First-principles data

4H-silicon carbide, Au on the Si site (AuSi), 4H polytype, charge -2, spin 1/2, on the hexagonal site of Si, about Cs symmetry, nucleus: C with 3 Si at 1.81 to 1.84 Å and 1 Au at 2.14 Å, 2.14 Å from the atom with the most spin, mean of 2 alike / PBEsol on HSE06 geometries / isotropic HFCC for ¹³C 18.1 MHz / ¹³C anisotropic hyperfine parameter b (A∥ = a + 2b) 19.8 MHz / spin density integrated over the atom's Voronoi cell 0.206 electrons
diamond (carbon), Zr substitutional (ZrC), charge +1, spin 1/2, about Cs symmetry, nucleus: C with 4 C at 1.51 to 1.54 Å, 3.61 Å from the atom with the most spin, mean of 2 alike / r²SCAN on HSE06 geometries (remark: in a test radical the isotropic part was over 25% off the all-electron value) / isotropic HFCC for ¹³C 7.27 MHz / ¹³C anisotropic hyperfine parameter b (A∥ = a + 2b) 1.43 MHz